Computed values

crystal; space group; case; theory; remark; result
cubic TaTiSr2O6; Fm-3m; neutral vacant Ti site (Va_Ti), 40-atom supercell; EV93; -; near-Fermi-level density of states (DOS, window half-width ≈ 0.4 eV) 0.001 states/eV per atom
NiAs-type aluminum phosphide; -; (11-20)-oriented surface, 5.4-Å-thick slab; r2SCAN; -; near-Fermi-level density of states (DOS, window half-width ≈ 0.4 eV) 0.304 states/eV per atom
tetragonal Ni4Pt; I4/m; neutral vacant Ni site (Va_Ni), 30-atom supercell; HSE12; doubtful: the cells may be in different spin or electronic states, so their differences needn't come from the stated change; "near-Fermi-level density of states (DOS, window half-width ≈ 0.4 eV) 0.245 states/eV per atom; spin polarization around the Fermi energy -24.46 %; net spin magnetization integrated over the cell 23.23 μB; maximum local spin moment 1.268 μB"
hexagonal GaMo2TiC2; P63/mmc; neutral Ga-on-C antisite defect (Ga_C), 48-atom supercell; r2SCAN+SOC; -; near-Fermi-level density of states (DOS, window half-width ≈ 0.4 eV) 0.400 states/eV per atom
orthorhombic BiRh4Sr2Sb3; C222; -; HISS; doubtful: it relaxed to a cell whose proportions differ from the given one's by over 8%; near-Fermi-level density of states (DOS, window half-width ≈ 0.4 eV) 0.413 states/eV per atom
tetragonal Pd4MgSr2Sb3; P-4m2; Bi on the Sb site (Bi_Sb) (5-fold site), 6.67% Bi doping; r2SCAN; -; near-Fermi-level density of states (DOS, window half-width ≈ 0.4 eV) 0.410 states/eV per atom
Zr2Pt12CuAg; I4/mmm; -; r2SCAN; -; "near-Fermi-level density of states (DOS, window half-width ≈ 0.4 eV) 0.770 states/eV per atom; ΔE_mix vs. P4/mmm ZrPt6Cu and P4/mmm ZrPt6Ag 4.525 meV/atom"
A15 Mo3Ge; -; W on the Mo site (W_Mo), 1 of 24 replaced; HSE06; -; near-Fermi-level density of states (DOS, window half-width ≈ 0.4 eV) 0.399 states/eV per atom
tetragonal Co2NiSe4; I41/amd; -; LDA; -; near-Fermi-level density of states (DOS, window half-width ≈ 0.4 eV) 0.569 states/eV per atom
rhombohedral TiZr3Hf3N8; R-3m; -; r2SCAN; -; near-Fermi-level density of states (DOS, window half-width ≈ 0.4 eV) 0.234 states/eV per atom
rhombohedral Sc8P3Te3S; R-3m; neutral vacant Sc site (Va_Sc) (5-fold site), 30-atom supercell; SCAN+rVV10; -; near-Fermi-level density of states (DOS, window half-width ≈ 0.4 eV) 0.502 states/eV per atom
hexagonal AuPt; P63/mmc; (10-10)-oriented surface, 12.1-Å-thick slab; MVS; -; near-Fermi-level density of states (DOS, window half-width ≈ 0.4 eV) 0.607 states/eV per atom
Nb2WMo; P4/mmm; neutral Nb-on-W antisite, 32-atom cell; PBEsol; -; near-Fermi-level density of states (DOS, window half-width ≈ 0.4 eV) 0.678 states/eV per atom
orthorhombic MoNbS2Se2; Imm2; I on the S site (I_S) (next to 3 Nb), 12.5% I doping; optB88-vdW; -; near-Fermi-level density of states (DOS, window half-width ≈ 0.4 eV) 0.307 states/eV per atom
fluorite-type Sn2Pt; Fm-3m; Sc on the Sn site (Sc_Sn), 1 of 16 replaced; rMS-RPBEl; -; near-Fermi-level density of states (DOS, window half-width ≈ 0.4 eV) 0.342 states/eV per atom
monoclinic hafnium tritelluride; P21/m; Zr on the Hf site (Zr_Hf), 1 of 8 replaced; optB88-vdW; -; near-Fermi-level density of states (DOS, window half-width ≈ 0.4 eV) 0.332 states/eV per atom
orthorhombic Sr5Ge2Sb; Fmmm; neutral vacant Sr site (Va_Sr) (9-fold site), 32-atom supercell; r2SCAN; -; near-Fermi-level density of states (DOS, window half-width ≈ 0.4 eV) 0.307 states/eV per atom
mitrofanovite Pt3Te4; -; -; optB88-vdW; -; near-Fermi-level density of states (DOS, window half-width ≈ 0.4 eV) 0.348 states/eV per atom
L10 RhV; -; Zr on the vanadium site (Zr_V), 1 of 16 replaced; PBEsol; -; near-Fermi-level density of states (DOS, window half-width ≈ 0.4 eV) 1.060 states/eV per atom
orthorhombic AlZn4Au3Y2; C222; -; HISS; -; near-Fermi-level density of states (DOS, window half-width ≈ 0.4 eV) 0.374 states/eV per atom
monoclinic Al7Mg2Ba3; C2/m; Li on the Mg site (Li_Mg), 1 of 6 replaced; PBEsol; -; near-Fermi-level density of states (DOS, window half-width ≈ 0.4 eV) 0.446 states/eV per atom
tetragonal Fe3MnSe4; P-42m; Te on the Se site (Te_Se), 1 of 16 replaced; HSE06; -; "near-Fermi-level density of states (DOS, window half-width ≈ 0.4 eV) 0.002 states/eV per atom; net spin magnetization integrated over the cell 4 μB; maximum local spin moment 3.864 μB"
tetragonal Pd4HfMg3; P4/mmm; -; LDA; -; near-Fermi-level density of states (DOS, window half-width ≈ 0.4 eV) 0.501 states/eV per atom
rhombohedral PtCo3Sc2; R-3m; neutral O in an interstitial position (O_i), 24-atom supercell; MS-PBEl; -; "near-Fermi-level density of states (DOS, window half-width ≈ 0.4 eV) 0.632 states/eV per atom; spin polarization around the Fermi energy -23.81 %; net spin magnetization integrated over the cell 11.48 μB; maximum local spin moment 1.330 μB"
δ′-dititanium nitride; -; Nb on the Ti site (Nb_Ti), 5% Nb doping; PBEsol; -; near-Fermi-level density of states (DOS, window half-width ≈ 0.4 eV) 0.476 states/eV per atom
cubic TaZrK2O6; Fm-3m; -; HSE12; -; near-Fermi-level density of states (DOS, window half-width ≈ 0.4 eV) 0.365 states/eV per atom
hexagonal Hf3SrAs4; P63/mmc; -; r2SCAN+D3(BJ); -; near-Fermi-level density of states (DOS, window half-width ≈ 0.4 eV) 0.325 states/eV per atom
triclinic BiY6P2Te3; P-1; Sc on the Y site (Sc_Y) (next to 1 Bi, 2 P and 3 Te), 1 of 18 replaced; r2SCAN; -; near-Fermi-level density of states (DOS, window half-width ≈ 0.4 eV) 0.329 states/eV per atom
Nb3V2N5; P-6m2; neutral V vacancy, 40-atom cell; PBEsol; -; "near-Fermi-level density of states (DOS, window half-width ≈ 0.4 eV) 0.306 states/eV per atom; spin polarization around the Fermi energy 7.49 %; net spin magnetization integrated over the cell 0.974 μB; maximum local spin moment 0.232 μB"
orthorhombic Sn3Ge2; F222; -; SOGGA; -; near-Fermi-level density of states (DOS, window half-width ≈ 0.4 eV) 0.100 states/eV per atom
tetragonal Ag2Au3; I4/mmm; neutral Ag interstitial (Ag_i), 25-atom supercell; HSE06; -; near-Fermi-level density of states (DOS, window half-width ≈ 0.4 eV) 0.211 states/eV per atom
orthorhombic MnLa2KO5; Immm; -; optB86b-vdW; -; "near-Fermi-level density of states (DOS, window half-width ≈ 0.4 eV) 0.186 states/eV per atom; spin polarization around the Fermi energy 88.11 %; maximum local spin moment 3.589 μB"